Simulation summary

compound, symmetry, theory, result
MoWTa2P4, "P-6m2, no. 187", SevenNet-l3i5 (machine-learned potential), "elastic stiffness constant C44 144.3 GPa; Poisson's ratio (Hill) 0.315; longitudinal acoustic velocity (polycrystalline average) 6.124 km s⁻¹; speed of sound (shear waves, polycrystal) 3.183 km s⁻¹; θ_D from elastic constants 426.5 K"
In8P7As, "F-43m, no. 216", PBEsol, "elastic stiffness constant C44 42.13 GPa; Poisson's ratio (Hill) 0.292; hardness (Vickers, empirical estimate) 4.765 GPa; longitudinal acoustic velocity (polycrystalline average) 4.690 km s⁻¹; speed of sound (shear waves, polycrystal) 2.542 km s⁻¹; θ_D from elastic constants 286.1 K"
Sn2NbTiAs2, "P4mm, no. 99", SevenNet-0 (machine-learned potential), "elastic stiffness constant C44 20.60 GPa; Poisson's ratio (Hill) 0.355; longitudinal acoustic velocity (polycrystalline average) 4.646 km s⁻¹; speed of sound (shear waves, polycrystal) 2.204 km s⁻¹; θ_D from elastic constants 273.4 K"
Al4GaAs2P3, "I-4m2, no. 119", PET-OMAD-S (machine-learned potential), "elastic stiffness constant C44 52.89 GPa; Poisson's ratio (Hill) 0.274; hardness (Vickers, empirical estimate) 6.081 GPa; longitudinal acoustic velocity (polycrystalline average) 6.290 km s⁻¹; speed of sound (shear waves, polycrystal) 3.510 km s⁻¹; θ_D from elastic constants 419.3 K"
Ba3Mn2S6, I4/mmm, PET-OMat-S (machine-learned potential), "elastic stiffness constant C44 17.77 GPa; Poisson's ratio (Hill) 0.314; longitudinal acoustic velocity (polycrystalline average) 4.236 km s⁻¹; speed of sound (shear waves, polycrystal) 2.208 km s⁻¹; θ_D from elastic constants 249.1 K"
Y2ScGa6, P6/mmm, PET-OMAD-S (machine-learned potential), "elastic stiffness constant C44 50.77 GPa; Poisson's ratio (Hill) 0.248; longitudinal acoustic velocity (polycrystalline average) 4.721 km s⁻¹; speed of sound (shear waves, polycrystal) 2.732 km s⁻¹; θ_D from elastic constants 335.9 K"
NiRhAl2, I-4m2, HSE06, elastic stiffness constant C44 57.76 GPa
PdCu2Mg6, "P-3m1, no. 164", MACE-MPA-0 (machine-learned potential), "elastic stiffness constant C44 16.50 GPa; Poisson's ratio (Hill) 0.328; longitudinal acoustic velocity (polycrystalline average) 4.620 km s⁻¹; speed of sound (shear waves, polycrystal) 2.337 km s⁻¹; θ_D from elastic constants 298.4 K"
InK3Br4, "I4/mmm, no. 139", PET-OMat-S (machine-learned potential), "elastic stiffness constant C44 4.81 GPa; Poisson's ratio (Hill) 0.284; longitudinal acoustic velocity (polycrystalline average) 2.821 km s⁻¹; speed of sound (shear waves, polycrystal) 1.549 km s⁻¹; θ_D from elastic constants 153.4 K"
Ga5InSb3As3, "P3m1, no. 156", PET-MAD-S 1.6 (machine-learned potential), "elastic stiffness constant C44 26.50 GPa; Poisson's ratio (Hill) 0.255; hardness (Vickers, empirical estimate) 4.842 GPa; longitudinal acoustic velocity (polycrystalline average) 4.232 km s⁻¹; speed of sound (shear waves, polycrystal) 2.428 km s⁻¹; θ_D from elastic constants 268.3 K"
TiIrAl5, P4/mmm, HISS, "elastic stiffness constant C44 72.00 GPa; Poisson's ratio (Hill) 0.261; longitudinal acoustic velocity (polycrystalline average) 6.508 km s⁻¹; speed of sound (shear waves, polycrystal) 3.702 km s⁻¹; θ_D from elastic constants 486.6 K"
AuCuBa2, "R3m, no. 160", PET-OMat-S (machine-learned potential), "elastic stiffness constant C44 3.01 GPa; Poisson's ratio (Hill) 0.225; longitudinal acoustic velocity (polycrystalline average) 1.817 km s⁻¹; speed of sound (shear waves, polycrystal) 1.082 km s⁻¹; θ_D from elastic constants 104.5 K"
AuCs5O2S, "P4/mmm, no. 123", SevenNet-l3i5 (machine-learned potential), "elastic stiffness constant C44 2.91 GPa; Poisson's ratio (Hill) 0.359; longitudinal acoustic velocity (polycrystalline average) 2.511 km s⁻¹; speed of sound (shear waves, polycrystal) 1.177 km s⁻¹; θ_D from elastic constants 116.7 K"
In7PAs6, "R3m, no. 160", SevenNet-0+D3(BJ) (machine-learned potential), "elastic stiffness constant C44 17.84 GPa; Poisson's ratio (Hill) 0.332; hardness (Vickers, empirical estimate) 2.985 GPa; longitudinal acoustic velocity (polycrystalline average) 3.799 km s⁻¹; speed of sound (shear waves, polycrystal) 1.904 km s⁻¹; θ_D from elastic constants 209.6 K"
GaMo3C2, "P63/mmc, no. 194", PET-OMAD-S (machine-learned potential), "elastic stiffness constant C44 131.3 GPa; Poisson's ratio (Hill) 0.315; longitudinal acoustic velocity (polycrystalline average) 6.154 km s⁻¹; speed of sound (shear waves, polycrystal) 3.196 km s⁻¹; θ_D from elastic constants 464.5 K"
Pd5ScAs, "P4/mmm, no. 123", SevenNet-l3i5 (machine-learned potential), "elastic stiffness constant C44 57.23 GPa; Poisson's ratio (Hill) 0.348; longitudinal acoustic velocity (polycrystalline average) 4.690 km s⁻¹; speed of sound (shear waves, polycrystal) 2.264 km s⁻¹; θ_D from elastic constants 297.4 K"
Li2RbSeCl, "I4mm, no. 107", PET-OMAD-S (machine-learned potential), elastic stiffness constant C44 4.63 GPa; Poisson's ratio (Hill) 0.264
In2S2Se, "I41md, no. 109", PBEsol, "elastic stiffness constant C44 11.66 GPa; Poisson's ratio (Hill) 0.250; longitudinal acoustic velocity (polycrystalline average) 2.797 km s⁻¹; speed of sound (shear waves, polycrystal) 1.615 km s⁻¹; θ_D from elastic constants 170.9 K"
GaCd2AgTe4, "I-42m, no. 121", PET-OMAD-S (machine-learned potential), "elastic stiffness constant C44 21.95 GPa; Poisson's ratio (Hill) 0.335; longitudinal acoustic velocity (polycrystalline average) 3.324 km s⁻¹; speed of sound (shear waves, polycrystal) 1.654 km s⁻¹; θ_D from elastic constants 173.9 K"
SnCdPb4Se6, "P-3m1, no. 164", PBEsol, "elastic stiffness constant C44 35.78 GPa; Poisson's ratio (Hill) 0.303; longitudinal acoustic velocity (polycrystalline average) 3.398 km s⁻¹; speed of sound (shear waves, polycrystal) 1.805 km s⁻¹; θ_D from elastic constants 200.2 K"
BaSrW2O8, I-4m2, LDA+U, "elastic stiffness constant C44 16.24 GPa; largest normal-mode wavenumber at the simulation cell's Brillouin-zone center 973.1 1/cm; Poisson's ratio (Hill) 0.380; longitudinal acoustic velocity (polycrystalline average) 4.042 km s⁻¹; speed of sound (shear waves, polycrystal) 1.776 km s⁻¹; θ_D from elastic constants 231.4 K"
RuNaF6, "P312, no. 149", PBEsol, "elastic stiffness constant C44 13.84 GPa; highest spin magnetic moment among all atomic sites 1.724 μB; Poisson's ratio (Hill) 0.298; longitudinal acoustic velocity (polycrystalline average) 2.917 km s⁻¹; speed of sound (shear waves, polycrystal) 1.564 km s⁻¹; θ_D from elastic constants 211.2 K"
AgLu2C, "R-3m, no. 166", MACE-MPA-0 (machine-learned potential), "elastic stiffness constant C44 35.50 GPa; Poisson's ratio (Hill) 0.296; longitudinal acoustic velocity (polycrystalline average) 3.533 km s⁻¹; speed of sound (shear waves, polycrystal) 1.903 km s⁻¹; θ_D from elastic constants 234.8 K"
PdIrGe4, "P4/mmm, no. 123", MACE-MPA-0 (machine-learned potential), "elastic stiffness constant C44 16.75 GPa; Poisson's ratio (Hill) 0.435; longitudinal acoustic velocity (polycrystalline average) 3.882 km s⁻¹; speed of sound (shear waves, polycrystal) 1.316 km s⁻¹; θ_D from elastic constants 169.7 K"